{"formula": "YSc2Mg6", "sg": "P6/mmm", "case": "(10-10) surface, outermost layer ScMg2, subsurface YMg2", "xc": "r2SCAN meta-GGA", "work function [eV]": 3.84}
{"formula": "WRu3", "sg": "P63/mmc", "case": "(10-10) surface, outermost layer 2 Ru, subsurface WRu", "xc": "r2SCAN meta-GGA", "work function [eV]": 4.76}
{"formula": "ScTi2N3", "sg": "Immm", "case": "(001) surface, outermost layer a half layer of ScN, subsurface TiN", "xc": "r2SCAN meta-GGA", "work function [eV]": 1.92}
{"formula": "Mn2FeSi", "sg": "F-43m", "case": "(100) surface, outermost layer MnSi, subsurface MnFe", "xc": "r2SCAN meta-GGA", "work function [eV]": 3.80}